Task: estimate the r2SCAN meta-GGA result for a dilute S solute in Co2FeAl (Fm-3m) (remark: it replaces Al).
Answer: ΔH_soln (at solute saturation) 1.49 eV and change in volume on solute incorporation 0.4 Å³ per solute atom

Q: What does r2SCAN+rVV10 with HSE06 band edges give for the point defect Cl_S in monoclinic P2 S6 Sb1 Tl1 (P2₁) (under growth conditions most conducive to the defect, on the 2a site at (0.33, 0.42, 0.0))?
A: The formation energy (charge +1, Fermi level at VBM) is -0.64 eV and the formation energy (charge -1, Fermi level at VBM) is 2.38 eV.

Task: estimate the r2SCAN with HSE06 band edges result for the point defect V_B in cristobalite-type boron arsenate (in the growth limit that most favours this defect) (remark: further charges may be stable).
Answer: formation energy ΔEf with the Fermi level at the center of the bandgap 5.45 eV

Task: estimate the HSE06 hybrid DFT result for Ca_Zr–Ca_Zr in monoclinic zirconium(IV) oxide (P2₁/c) (remark: the host may rearrange around Ca_Zr–Ca_Zr(-2)).
Answer: total spin moment for q = -2 0 μB

Q: What does r2SCAN meta-GGA give for the (011) surface of VCr2Ga (Ama2) (ending in Cr over Cr2Ga)?
A: The work function is 3.74 eV.

Task: estimate the HSE06 hybrid DFT result for V_Hf–Ti_Hf in monoclinic hafnium(IV) oxide (remark: Ti_Hf–v_Hf(-4) may not be converged; Ti_Hf–v_Hf can rearrange into a lower defect).
Answer: metastable transition level ε(3-/4-) measured from the VBM 1.79 eV and metastable transition level ε(3-/4-) measured down from the CBM 3.90 eV

Q: What does r2SCAN+rVV10 with HSE06 band edges give for Sn on Bi's site in tetradymite-type Bi2Te2Se (R-3m) (in the growth that favours it most)?
A: The formation energy ΔEf with the Fermi level at the center of the bandgap is 0.22 eV.

Task: estimate the HSE06 hybrid DFT result for the point defect Li_Ca in monoclinic calcium platinum tin oxide (Ca₂PtSnO₆) (P2₁/c) (remark: further charges may be stable).
Answer: acceptor ionization energy (0/-) 0.33 eV and transition level ε(0/-) measured down from the CBM 2.42 eV